First-principles data

Pm-3m ScF3(100) on Pmc21 InGaN2(100) [wurtzite (11-20)] | r²SCAN+rVV10 | work of separation 1.64 J/m² | shortest distance across 2.13 Å | interface dipole 2.36 eV
NiAl(110) on B-ended Ta2B(001) (CuAl2 structure) | r²SCAN+rVV10 | work of separation 3.62 J/m² | work of adhesion (at most twice the metal's surface energy) 3.62 J/m² | contact angle 36 degrees | spacing 1.57 Å
film of cubic HfO2(110) on β-SiB3(010) | r²SCAN+rVV10 | work of separation 1.51 J/m² | shortest distance across 1.74 Å | interface dipole -2.13 eV
film of L10 NbIr(110) on cubic FeSi(100) | r²SCAN+rVV10 (remark: this method failed a lab check: work of separation) | work of separation 4.91 J/m²
film of fcc Ag(111) on tetragonal Nb3B2(110) | r²SCAN+rVV10 | work of separation 2.87 J/m² | shortest distance across 2.68 Å | contact potential -0.30 eV
P63/mmc Pr(0001) on I4/mcm Mo5Si3(110) | r²SCAN+rVV10 | work of separation 3.20 J/m² | shortest distance across 2.90 Å | contact potential -1.20 eV
film of InSe(0001) [P-6m2] on tetragonal Sm2O2Te(101) | r²SCAN+rVV10 | work of separation 0.41 J/m² | shortest distance across 3.11 Å | interface dipole 0.89 eV
Ag(111)/IrO2(110) (rutile type) | r²SCAN+rVV10 | work of separation 1.81 J/m² | work of adhesion (at most twice the metal's surface energy) 1.81 J/m² | contact angle 63 degrees | spacing 1.62 Å
Pm-3m LaZn(110) on C2/c Ta2O5(100) | r²SCAN+rVV10 (remark: this method failed a lab check: work of separation) | work of separation 1.33 J/m²
Ag(001)/TiC(001) (rock salt type) | r²SCAN+rVV10 | work of separation 1.61 J/m² | work of adhesion (at most twice the metal's surface energy) 1.61 J/m² | contact angle 76 degrees | spacing 2.34 Å
F-43m ScPdSb(110) on C2/m Sc2Si2O7(010) | r²SCAN+rVV10 | work of separation 1.34 J/m² | shortest distance across 2.07 Å | interface dipole 1.64 eV
film of cubic Nb3Sn(111) on rhombohedral As(0001) | r²SCAN+rVV10 | work of separation 2.75 J/m² | shortest distance across 2.58 Å | contact potential -0.68 eV
film of rhombohedral Pt2Te3(0001) on rock-salt MgO(100) | r²SCAN+rVV10 (remark: this method failed a lab check: work of separation) | work of separation 0.35 J/m²
film of orthorhombic Ag3PSe4(010) on orthorhombic YF3(101) | r²SCAN+rVV10 | work of separation 0.44 J/m² | shortest distance across 2.49 Å | interface dipole -0.26 eV
film of trigonal Ag2F(10-10) on rhombohedral InGaZnO4(11-20) | r²SCAN+rVV10 (remark: this method failed a lab check: work of separation) | work of separation 1.31 J/m²
CuZn(110)/Ti-terminated Ti2AlN(0001) (211 MAX type) | r²SCAN+rVV10 | work of separation 4.13 J/m² | work of adhesion (at most twice the metal's surface energy) 3.23 J/m² | contact angle 0 degrees | spacing 2.15 Å